According to GGA-PBEsol, Ga₂ScYN₄ [R3̄m, No. 166] has a hole mass (harmonic mean over directions) of 0.473 m_e.